Simulation summary

Calculations on LiV2ReO9 (lithium vanadium rhenium oxide) (P4/n) (compare: mixture) with PBEsol against the same mixture yield an energy in PBEsol above the mixture of its competing phases of 35 meV per atom. With PBEsol against the same mixture, we obtain for LiIn3Bi intermetallic (P4mm) (compare: mixture) an energy in PBEsol above the mixture of its competing phases of -26 meV per atom. With PBEsol against the same mixture, we obtain for TaNbB4 (tantalum niobium boride) (Pmmm) (compare: mixture) an energy in PBEsol above the mixture of its competing phases of 6 meV per atom. With PBEsol against the same mixture, we obtain for YPd2Bi (Fm-3m) (compare: mixture) an energy in PBEsol above the mixture of its competing phases of 78 meV per atom.